Task: estimate the SevenNet-l3i5 (machine-learned potential) result for Sc$_4$In$_3$N$_7$ (No. 12) (+1% uniaxial deformation along [010]).
Answer: E(ε) − E(0) 0.919 meV atom⁻¹ and applied uniaxial stress (σ > 0 for tension) 2.380 GPa

Q: What does PET-OMAD-S (machine-learned potential) give for Ta$_3$Nb$_3$As$_2$P$_4$ (No. 8) ((001) in-plane biaxial strain of -3%, no out-of-plane cell relaxation)?
A: The E(ε) − E(0) is 38.57 meV atom⁻¹ and the average in-plane stress (tensile positive) is -13.88 GPa.

Q: What does PET-OMAD-S (machine-learned potential) give for InGa$_2$As$_3$ (No. 8) (strained +3% in shear between [100] and [010])?
A: The E(ε) − E(0) is 1.899 meV atom⁻¹ and the shear stress τ is 0.827 GPa.

Task: estimate the SevenNet-0+D3(BJ) (machine-learned potential) result for orthorhombic SiS$_2$ (biaxially strained by +1.6% in the (001) plane).
Answer: E(ε) − E(0) 0.976 meV atom⁻¹ and average in-plane stress (tensile positive) 0.385 GPa